{"compound": "PH3 adsorbed on hydroxylated α-quartz SiO2(0001) with 9.7 geminal OH groups per nm²", "system": "molecular adsorption, coverage 0.70 nm⁻²", "method": "r2SCAN+rVV10 in VASP", "remark": "this method missed its lab check", "binding energy to the surface (negative if bound) [eV]": -0.25}
{"compound": "SF6 on an unpassivated Si(100) wafer surface, p(2×2) with buckled dimers", "system": "molecular adsorption, coverage 0.85 nm⁻²", "method": "rev-vdW-DF2//r2SCAN+rVV10", "remark": "the same calculation in r2SCAN+rVV10 missed its lab check; at best metastable, as a reacted form is lower in r2SCAN+rVV10", "binding energy to the surface (negative if bound) [eV]": -0.23}